Computed values

With r2SCAN, we obtain for Mg₄PtBi (space group C2/c) a mean Bader basin volume V_Bader of Mg of 9.2 Å^3, a mean Bader basin volume V_Bader of Pt of 43.4 Å^3 and a mean Bader basin volume V_Bader of Bi of 58.4 Å^3. With r2SCAN+U, we obtain for Na3MnF6 (space group P21/c) a mean Bader basin volume V_Bader of Na of 8.2 Å^3, a mean Bader basin volume V_Bader of Mn of 7.5 Å^3 and a mean Bader basin volume V_Bader of F of 15.3 Å^3. With r2SCAN+rVV10, we obtain for NaSeBr₄ (space group P1̄) a mean Bader basin volume V_Bader of Na of 9.5 Å^3, a mean Bader basin volume V_Bader of Se of 19.5 Å^3 and a mean Bader basin volume V_Bader of Br of 37.2 Å^3. Calculations on Mn2Ta2O7 (space group C2/m) with r2SCAN+U yield a mean Bader basin volume V_Bader of Mn of 10.9 Å^3, a mean Bader basin volume V_Bader of Ta of 10.7 Å^3 and a mean Bader basin volume V_Bader of O of 16.3 Å^3. With r2SCAN+U, we obtain for BaV(PO₄)₂ (space group C2/m) a mean Bader basin volume V_Bader of Ba of 24.8 Å^3, a mean Bader basin volume V_Bader of V of 6.7 Å^3, a mean Bader basin volume V_Bader of P of 2.8 Å^3 and a mean Bader basin volume V_Bader of O of 15.4 Å^3. Calculations on KPaSe₂S (space group P4/mmm) with r2SCAN+rVV10 yield a mean Bader basin volume V_Bader of K of 24.4 Å^3, a mean Bader basin volume V_Bader of Pa of 19.2 Å^3, a mean Bader basin volume V_Bader of Se of 39.0 Å^3 and a mean Bader basin volume V_Bader of S of 34.0 Å^3. With r2SCAN, we obtain for La₃Ga₂Si (space group Pnma) a mean Bader basin volume V_Bader of La of 27.4 Å^3, a mean Bader basin volume V_Bader of Ga of 30.3 Å^3 and a mean Bader basin volume V_Bader of Si of 24.9 Å^3. With r2SCAN, we obtain for rhombohedral double perovskite Ba₂BiTaO₆ a mean Bader basin volume V_Bader of Ba of 23.3 Å^3, a mean Bader basin volume V_Bader of Bi of 16.7 Å^3, a mean Bader basin volume V_Bader of Ta of 8.9 Å^3 and a mean Bader basin volume V_Bader of O of 14.2 Å^3. With r2SCAN, we obtain for SrB₂O₄ (space group Cccm) a mean Bader basin volume V_Bader of Sr of 17.2 Å^3, a mean Bader basin volume V_Bader of B of 1.2 Å^3 and a mean Bader basin volume V_Bader of O of 13.9 Å^3. Calculations on ZnO (space group Pbca) with r2SCAN yield a mean Bader basin volume V_Bader of Zn of 11.0 Å^3 and a mean Bader basin volume V_Bader of O of 13.8 Å^3. With r2SCAN+rVV10, we obtain for Ag₂Te₂S (space group C2/m) a mean Bader basin volume V_Bader of Ag of 21.0 Å^3, a mean Bader basin volume V_Bader of Te of 33.4 Å^3 and a mean Bader basin volume V_Bader of S of 25.0 Å^3. With r2SCAN, we obtain for Y₂Mg (space group P4/mmm) a mean Bader basin volume V_Bader of Y of 27.9 Å^3 and a mean Bader basin volume V_Bader of Mg of 31.8 Å^3. With r2SCAN+rVV10, we obtain for Ba₂Y₃Te₆ (space group C2/m) a mean Bader basin volume V_Bader of Ba of 29.2 Å^3, a mean Bader basin volume V_Bader of Y of 16.9 Å^3 and a mean Bader basin volume V_Bader of Te of 49.2 Å^3. With r2SCAN, we obtain for Zn₃Al₂Cr₁₂Se₂₄ (space group I4̄m2) a mean Bader basin volume V_Bader of Zn of 14.9 Å^3, a mean Bader basin volume V_Bader of Al of 6.8 Å^3, a mean Bader basin volume V_Bader of Cr of 10.7 Å^3 and a mean Bader basin volume V_Bader of Se of 28.6 Å^3. Calculations on HfMn8Al3 (space group P3m1) with r2SCAN yield a mean Bader basin volume V_Bader of Hf of 14.8 Å^3, a mean Bader basin volume V_Bader of Mn of 14.7 Å^3 and a mean Bader basin volume V_Bader of Al of 13.2 Å^3. Calculations on TiNbFe₂ (space group P4/mmm) with r2SCAN yield a mean Bader basin volume V_Bader of Ti of 10.2 Å^3, a mean Bader basin volume V_Bader of Nb of 14.7 Å^3 and a mean Bader basin volume V_Bader of Fe of 15.7 Å^3. Calculations on Tl3Bi2SbTe6 (space group C2/m) with r2SCAN+rVV10 yield a mean Bader basin volume V_Bader of Tl of 31.3 Å^3, a mean Bader basin volume V_Bader of Bi of 27.1 Å^3, a mean Bader basin volume V_Bader of Sb of 25.8 Å^3 and a mean Bader basin volume V_Bader of Te of 39.4 Å^3. With r2SCAN, we obtain for TiV₂Al₃ (space group Cmmm) a mean Bader basin volume V_Bader of Ti of 12.1 Å^3, a mean Bader basin volume V_Bader of V of 14.3 Å^3 and a mean Bader basin volume V_Bader of Al of 16.8 Å^3. With r2SCAN, we obtain for Ag3Ga5 (space group Imm2) a mean Bader basin volume V_Bader of Ag of 18.5 Å^3 and a mean Bader basin volume V_Bader of Ga of 17.4 Å^3. Calculations on La2Al3Si (space group Pmm2) with r2SCAN yield a mean Bader basin volume V_Bader of La of 24.5 Å^3, a mean Bader basin volume V_Bader of Al of 21.5 Å^3 and a mean Bader basin volume V_Bader of Si of 32.9 Å^3. With r2SCAN, we obtain for La₆RhAu₂ (space group P2₁/c) a mean Bader basin volume V_Bader of La of 30.7 Å^3, a mean Bader basin volume V_Bader of Rh of 29.6 Å^3 and a mean Bader basin volume V_Bader of Au of 38.5 Å^3. With r2SCAN+U, we obtain for CaMnF₆ (space group C2/m) a mean Bader basin volume V_Bader of Ca of 12.1 Å^3, a mean Bader basin volume V_Bader of Mn of 6.1 Å^3 and a mean Bader basin volume V_Bader of F of 16.0 Å^3. With r2SCAN+rVV10, we obtain for NaReO₂F₄ (space group P4̄2₁m) a mean Bader basin volume V_Bader of Na of 8.0 Å^3, a mean Bader basin volume V_Bader of Re of 8.8 Å^3, a mean Bader basin volume V_Bader of O of 16.2 Å^3 and a mean Bader basin volume V_Bader of F of 15.3 Å^3. Calculations on NiC₄O₄·6H₂O (space group P2₁/c) with r2SCAN+U+rVV10 yield a mean Bader basin volume V_Bader of Ni of 8.9 Å^3, a mean Bader basin volume V_Bader of H of 1.6 Å^3, a mean Bader basin volume V_Bader of C of 8.5 Å^3 and a mean Bader basin volume V_Bader of O of 16.0 Å^3.